Computed values

Crystal; System; Theory; Remark; ω_harm [cm^-1]
a-Al2O3 surface at a coverage of 7.2 OH/nm²; "band of the bend of OH bonded to two Al (the 2nd highest in wavenumber of 6 such; one mode per cell), 1.1 nm² cell"; rev-vdW-DF2; "such values missed their lab check in r2SCAN+rVV10; one small patch, and a learned potential made the glass"; 1069
α-cristobalite SiO2(101) surface with 4.9 single silanol groups per nm²; "band of the Si-O stretch of OH bonded to Si (mixed with the motion of the slab's own bonds; one mode per cell) at the reacting site after the step O-H* + SiMe3Cl → O-SiMe2Cl* + CH4, 1.6 nm² cell"; PBEsol; "such values missed their lab check in r2SCAN+rVV10; the product may have lower forms"; 952